Calculated properties

Ca2Pd2Cd in Immm; PBEsol; e-ph coupling constant: 0.181; electron mean free path at 300 K: 18.58 nm
ZrRu2In in Fm-3m; PBEsol (remark: doubtful: two programs disagree under PBEsol); e-ph coupling constant: 0.420
MgIrPtZn in F-43m; r2SCAN; e-ph coupling constant: 0.128; electron mean free path at 300 K: 33.62 nm
La2AgSn3 in Cm; r2SCAN; e-ph coupling constant: 0.459; electron mean free path at 300 K: 4.087 nm
beta-tin, biaxially strained by +1.2% in the (100) plane; r2SCAN; e-ph coupling constant: 0.902; electron mean free path at 300 K: 7.732 nm [expt.: unstrained Sn (I41/amd): electron–phonon coupling constant = 0.69 (by McMillan's formula, from measured Tc with mu*=0.1 and mean phonon frequency 110 K)]
Ta3VC2 in Pm, in the Ta3NbC2 lattice; r2SCAN; e-ph coupling constant: 0.221; electron mean free path at 300 K: 10.64 nm
MgTiIrRh in F-43m; PBEsol (remark: doubtful); e-ph coupling constant: 0.033; electron mean free path at 300 K: 65.98 nm
Ti2NbIr in Ama2; r2SCAN; e-ph coupling constant: 0.865; electron mean free path at 300 K: 1.879 nm
Zr2AuAg in Pmmm; r2SCAN; e-ph coupling constant: 0.906; electron mean free path at 300 K: 3.196 nm
Ba2ZrNbO6 in Fm-3m, at 2 gigapascals; r2SCAN; e-ph coupling constant: 0.185; electron mean free path at 300 K: 14.45 nm
Mg2LaAg in F-43m; r2SCAN; e-ph coupling constant: 0.254; electron mean free path at 300 K: 7.507 nm
HfZr3C2N2 in Pmmm, in the HfTi3C2N2 lattice; PBEsol; e-ph coupling constant: 0.370; electron mean free path at 300 K: 15.29 nm
NbTa2Mo3 in Amm2, on the lattice of NbW2Mo3; PBEsol; e-ph coupling constant: 0.286; electron mean free path at 300 K: 14.48 nm
CaZnIn in C2/m; PBEsol; e-ph coupling constant: 0.331; electron mean free path at 300 K: 9.319 nm
Ag4Al in C2/m, in the Ag4In lattice; PBEsol; e-ph coupling constant: 0.394; electron mean free path at 300 K: 13.93 nm
NbW in Cmmm; PBEsol; e-ph coupling constant: 0.273; electron mean free path at 300 K: 16.27 nm